Calculated properties

We ran r2SCAN ΔSCF on r2SCAN+rVV10 geometries on a C atom (in C12H33HfN4; bonded to 3 H and N; one of 4 alike) of reacted Hf(NEtMe)4 (turned into C12H33HfN4 (with H from the slab, on O)) on a-Al2O3 functionalized with OH at 7.2 groups/nm² (coverage 0.45 per nm²) (remark: its lab check passed, but had no case like this; one small patch, and a learned potential made the glass; the surface is metastable, as it has a lower form; other products may be lower) and found that its core-level C 1s binding energy (from the vacuum level of the adsorbate-free surface, calibrated to one measured line) is 290.63 eV.
When a surface C atom (bonded to 3 H, and to C of the adsorbate; 0.6 Å below the adsorbate-free surface's top heavy atom) beside reacted CO2 (turned into C2H3O2 (with CH3 from the slab, on Si)) on α-cristobalite SiO2(101) with 2.4 OSiMe3 and 2.4 OH per nm² (coverage 0.61 per nm²) is calculated with PBEsol ΔSCF on r2SCAN+rVV10 geometries (remark: its lab check passed, but had no case like this; one of several forms of this termination; other products may be lower), the core-level C 1s binding energy (from the vacuum level of the adsorbate-free surface, calibrated to one measured line) is 290.04 eV.
When a C atom (in C14H17Ru; bonded to 3 C and Ru; one of 2 alike) of the adsorbed product of the step Ru(EtCp)2 → C14H17Ru* + H* (Ru(EtCp)2 dissociates at a C-H bond of an ethyl's CH3) on clean (111) surface of iridium (coverage 0.98 per nm²) is calculated with r2SCAN ΔSCF on r2SCAN+rVV10 geometries (remark: its lab check passed, but had no case like this; the product may have lower forms), the core-level C 1s binding energy (from the Fermi level, calibrated to one measured line) is 284.47 eV.
We ran r2SCAN ΔSCF on r2SCAN+rVV10 geometries on a C atom (in CH3S; bonded to 3 H and S) of reacted MeSH (split into CH3S (on Mo) and H (on Mo)) on clean (110) surface of molybdenum (coverage 0.89 per nm²) (remark: its lab check passed, but had no case like this; other products may be lower) and found that its core-level C 1s binding energy (from the Fermi level, calibrated to one measured line) is 284.90 eV.
When a C atom (in C2H6In; bonded to 3 H and In; one of 2 alike) of the adsorbed product of the step N-H* + InMe3 → N-InMe2* + CH4 on β-Si3N4(0001) (6.0 NH2/nm², 6.0 NH/nm²) (coverage 0.67 per nm²) is calculated with HSE06 ΔSCF on r2SCAN+rVV10 geometries (remark: its lab check passed, but had no case like this; the product may have lower forms), the core-level C 1s binding energy (from the vacuum level of the adsorbate-free surface, calibrated to one measured line) is 287.35 eV.
We ran r2SCAN ΔSCF on r2SCAN+rVV10 geometries on a C atom (bonded to H and 2 C; one of 4 alike) of intact adsorbed benzotriazole on a-HfO2 functionalized with OH at 6.7 groups/nm² (coverage 0.84 per nm²) (remark: its lab check passed, but had no case like this; one small patch, and a learned potential made the glass) and found that its core-level C 1s binding energy (from the vacuum level of the adsorbate-free surface, calibrated to one measured line) is 289.84 eV.
When a C atom (bonded to 3 H and F) of intact adsorbed CH3F on clean (0001) surface of ruthenium (coverage 0.99 per nm²) is calculated with RPBE ΔSCF on r2SCAN+rVV10 geometries (remark: its lab check passed, but had no case like this), the core-level C 1s binding energy (from the Fermi level, calibrated to one measured line) is 286.63 eV.
When a C atom (in CH3; bonded to 3 H, and to Si of the surface) of reacted AlMe3 (split into C2H6AlCl (with Cl from the slab, with no bond to the surface) and CH3 (on Si)) on Si(111) surface with each outermost Si atom capped by one Cl atom (coverage 0.87 per nm²) is calculated with r2SCAN ΔSCF on r2SCAN+rVV10 geometries (remark: its lab check passed, but had no case like this; other products may be lower), the core-level C 1s binding energy (from the vacuum level of the adsorbate-free surface, calibrated to one measured line) is 289.22 eV.